Simulation summary

Task: estimate the rVV10 result for a two-dimensional structure of HfZrSe2Te2 (space group No. 10) (1L).
Answer: density of states within about 0.2 eV of the Fermi level 0.149 states/eV per atom

Q: What does r2SCAN meta-GGA give for a slab model of the (001) surface of SiO2 (≈9-Å-thick layer)?
A: The theoretical smallest direct gap is 4.376 eV.